Q: What does DFT (PBEsol) give for silver metasilicate (Ag2SiO3) (space group P21/m) (on the lattice of Ag2CO3) (remark: without LO-TO splitting)?
A: The ω_max(Γ) is 1109 cm^-1.

Q: What does r2SCAN+D3(BJ) give for GeGa2Te4 (space group R-3m) (at 1.5 GPa)?
A: The dilatation ΔV/V is -4.354 %.